Simulation summary

Within v2-sregTM, La2CoPdGe2N2 [P-4m2, tetragonal] is found to have a calculated bandgap of 0.0 eV.

Within PBEsol, the (110) surface of Nb3In [P4/mmm] (12.0 Å film) is found to have a work function φ of 4.7 eV.

The (110) surface of half-Heusler ZrNiGe (10.3 Å thick) was studied in r2SCAN, where its calculated bandgap equals 0.0 eV.

Neutral interstitial In in In9Sn2Bi intermetallic [P4/mmm, tetragonal] (24-atom cell, chemical potentials of the pure elements) was studied in r2SCAN (remark: doubtful), where its E_form equals 0.3 eV.

Within PET-OMAD-S+D3(BJ) (machine-learned potential), CsRb2Na15As6 (cesium rubidium sodium arsenide) [P31m, trigonal] is found to have a heat of formation of -0.4 eV atom⁻¹.

Within MACE-MPA-0 (machine-learned potential), a neutral Ni antisite on the S site (next to 1 Co, 1 Cu and 2 Ni) in CuCoNiS4 (copper cobalt nickel sulfide) [Imma, orthorhombic] (28-atom cell, chemical potentials of the pure elements) is found to have an E_form of 2.4 eV.

The (100) surface of Zr2PtSi2 [Immm] (7.6 Å film) was studied in HSE12, where its density of states within about 0.2 eV of the Fermi energy equals 0.423 states/eV per atom.

Within MS0, a neutral Si antisite on the Sb site in VSiSb [P4/nmm, tetragonal] (periodic cell with 24 atoms) is found to have a density of states within about 0.4 eV of the Fermi energy of 0.310 states/eV per atom.